Task: estimate the DFT-r2SCAN result for a Ga atom (bonded to 5 O; 3.86 Å from the defect) at an O vacancy holding one H (charge +1; as H on metal; the missing O was bonded to 1 In, 1 Ga and 1 Zn; nearest metals In at 1.9 Å, Ga at 2.3 Å, Zn at 2.4 Å, In at 2.8 Å and In at 3.4 Å) in amorphous InGaZnO4 (remark: not checked against measurements; a learned potential made the glass; without the cell's charged background, about 0.2 eV higher per unit of positive charge; with the core hole its sign may differ).
Answer: initial-state Ga 1s binding-energy shift (relative to its element's mean in the defect-free film) 0.11 eV and initial-state Ga 1s binding-energy shift (relative to the same atom without the defect) 0.00 eV

Q: What does r2SCAN with a full core hole give for an O atom (neighbours Zn at 1.99 Å (which has 4 O), Zn at 2.07 Å (5 O), In at 2.13 Å (4 O), In at 2.16 Å (4 O); 2.43 Å from the defect) at an O vacancy (charge 0; the missing O was bonded to 4 In; nearest metals In at 2.0 Å, In at 2.0 Å, In at 2.5 Å, In at 3.0 Å and Zn at 3.4 Å) in amorphous In-Ga-Zn oxide (In:Ga:Zn = 10:1:1) (1 eV broadening, energy scale calibrated to ZnO's measured peak) (remark: such values missed their lab check; a learned potential made the glass; it may ionize in a larger cell)?
A: The onset of the O K-edge absorption (where the cross-section reaches 0.25 Mb) is 531.38 eV, the centroid of the O K-edge absorption (over 528 to 548 eV) is 538.21 eV, the peak energy of the O K-edge absorption (1st of 3 peaks) is 534.3 eV, the peak energy of the O K-edge absorption (2nd of 3 peaks) is 536.0 eV and the peak energy of the O K-edge absorption (3rd of 3 peaks) is 542.9 eV.

Task: estimate the r2SCAN+rVV10 result for Mg-substituted polar orthorhombic HfO2 with Mg on 6.25% of cation sites and 3.12% of the O sites vacant to compensate it ((001) film at 0% biaxial strain, one quasi-random Hf30Mg2O62 cell).
Answer: mean Born effective charge of Mg 2.26 e, mean Born effective charge of Hf 5.14 e and mean Born effective charge of O -2.56 e

Q: What does r2SCAN with HSE06 band edges give for a boron-on-gallium substitution in zincblende gallium monoarsenide (with the pure elements as reservoirs) (remark: not checked against measurements)?
A: The formation energy with Fermi level in mid gap is 1.73 eV and the most stable charge with Fermi level in mid gap is 0.00 e.

Task: estimate the binary-encounter-Bethe (BEB) theory on Hartree-Fock orbitals with an ωB97M-V threshold result for gaseous GaCl3(NHMe2) (name: trichloro(dimethylamine)gallium) (remark: not checked against measurements).
Answer: peak total electron-impact ionization cross section 19.0 Å² and electron energy at the peak of the ionization cross section 76 eV

Q: What does DFT (LDA) give for perovskite SrTiO3 with 1 Al for Ti and 1 Nb for Ti in 4 formula units (lowest arrangement found, stress-free, space group P4/m, pseudocubic axes a ≤ b ≤ c, single domain at 0 K and fixed strain) (remark: the same calculation in r2SCAN+rVV10 missed its lab check; omits the quantum motion that keeps real SrTiO3 non-polar)?
A: The permittivity between fields of ±1 MV/cm (along c) is 78.9, the polarization induced by 1 MV/cm (along c) is 6.90 μC/cm² and the energy density stored at 1 MV/cm (along c) is 3.16 J/cm³.

Task: estimate the CCSD(T)//ωB97X-D3(BJ) result for electron-impact cracking of BCl(OH) gas to B(OH)⁺ + Cl + 2e⁻ (remark: not checked against measurements).
Answer: thermochemical threshold energy at 0 K 12.76 eV

Task: estimate the CCSD(T)//ωB97X-D3(BJ) result for the GeHI⁻ + I dissociation channel of electron attachment to an isolated GeHI2 molecule (remark: not checked against measurements).
Answer: thermochemical threshold energy at 0 K -0.20 eV